Simulation summary

## AlN in P63mc, No. 186, I1 stacking fault on (0001), 2% biaxial compressive strain in the plane, periodic repeat of 48 Å
HSE06 on r²SCAN geometries results
remark: not checked against measurements
calculated bandgap narrowing: 0.311 eV
ΔE_VBM (E_VBM minus that of the perfect crystal): 0.059 eV
CBM shift relative to the perfect crystal: -0.252 eV
calculated bandgap of the fault-free crystal: 5.986 eV

## InSb in F-43m, No. 216, antiphase boundary on (110), one fault every 30 Å, translated parallel to the plane from the ideal position, stretched 2% along both in-plane axes
TASK on r²SCAN geometries results
remark: not checked against measurements; a shift away from the gap comes only from the repetition
calculated bandgap narrowing: 0.081 eV
ΔE_VBM (E_VBM minus that of the perfect crystal): 0.203 eV
CBM shift relative to the perfect crystal: 0.122 eV